Calculated properties

Task: estimate the r2SCAN ΔSCF on r2SCAN+rVV10 geometries result for a surface Al atom (bonded to 4 O; 3.0 Å below the adsorbate-free surface's top heavy atom) beside reacted Hf(NEtMe)4 (turned into C12H33HfN4 (with H from the slab, on O)) on amorphous Al2O3 with 7.2 OH per nm² (coverage 0.45 per nm²) (remark: its lab check passed, but had no case like this; one small patch, and a learned potential made the glass; the surface is metastable, as it has a lower form; its calibration, in a metal, may not carry over; other products may be lower).
Answer: Al 2p3/2 binding energy (referenced to the vacuum level of the adsorbate-free surface, calibrated to one measured line) 79.30 eV

Q: What does RPBE ΔSCF on r2SCAN+rVV10 geometries give for a surface Al atom (bonded to 6 Ni and 4 Al, and to Cl of the adsorbate; level with the adsorbate-free surface's top heavy atom; one of 3 alike) beside reacted PCl3 (split into P (on Al and Ni) and 3 × Cl (on Al and Ni)) on clean NiAl(110) surface (coverage 1.08 per nm²) (remark: its lab check passed, but had no case like this; its calibration, in a metal, may not carry over; other products may be lower)?
A: The Al 2p3/2 binding energy (referenced to the Fermi level, calibrated to one measured line) is 72.83 eV.

Q: What does PBEsol ΔSCF on r2SCAN+rVV10 geometries give for a surface Al atom (bonded to 7 Al, and to F of the adsorbate; 0.3 Å above the adsorbate-free surface's top heavy atom) beside reacted WF6 (split into F5W (on Al) and F (on Al)) on pristine Al(111) (coverage 0.91 per nm²) (remark: its lab check passed, but had no case like this; other products may be lower)?
A: The Al 2p3/2 binding energy (referenced to the Fermi level, calibrated to one measured line) is 72.88 eV and the Al 2p3/2 CLS relative to the substrate component is 0.24 eV.

Task: estimate the PBEsol ΔSCF on r2SCAN+rVV10 geometries result for a surface Al atom (bonded to 3 N, and to N of the adsorbate; level with the adsorbate-free surface's top heavy atom; one of 2 alike) beside intact adsorbed SiH(NMe2)3 on clean AlN(10$\bar{1}$0) surface (coverage 1.08 per nm²) (remark: its lab check passed, but had no case like this; its calibration, in a metal, may not carry over; at best metastable, as a reacted form is lower).
Answer: Al 2p3/2 binding energy (referenced to the vacuum level of the adsorbate-free surface, calibrated to one measured line) 77.87 eV

Q: What does r2SCAN ΔSCF on r2SCAN+rVV10 geometries give for a surface Al atom (bonded to 6 Ru and 2 Al, and to F of the adsorbate; level with the adsorbate-free surface's top heavy atom; one of 2 alike) beside reacted MoF6 (split into F5Mo (on Al and Ru) and F (on Al and Ru)) on bare RuAl(110) (coverage 1.00 per nm²) (remark: its lab check passed, but had no case like this; its calibration, in a metal, may not carry over; other products may be lower)?
A: The Al 2p3/2 binding energy (referenced to the Fermi level, calibrated to one measured line) is 72.38 eV.